DFT-PBEsol run on MgZnO2 (Pmn21) finished: minimum optical phonon frequency ω_min at the Γ point (imaginary modes negative) = 70.17 cm⁻¹, directionally averaged lattice thermal conductivity κ_L at 300 K = 23.42 W/m·K, mean phonon thermal conductivity κ_ph at 300 K, excluding phonon-isotope scattering = 24.69 W/m·K